HSE06 gives a near-interface oxygen interstitial in SiO2/Si(001) model 2 (5.7 Å into the amorphous SiO2 from interface 2, bonded to 1 O + 1 Si at charge 0, bonded to 2 Si at charge -2) (remark: one site in one model; this method missed its lab check) a Fermi contact coupling of 17O at the atom carrying the most spin, charge state -1 of -41.7 MHz.
HSE06 predicts that Ga_Hf near the a-HfO2/a-InGaZn4O7 interface (2.1 Å into the amorphous HfO2 from interface 2, at a site bonded to 8 O) (remark: one site in one model; this method missed its lab check) has a Fermi contact coupling of 17O at the atom carrying the most spin, charge state 0 of -77.6 MHz.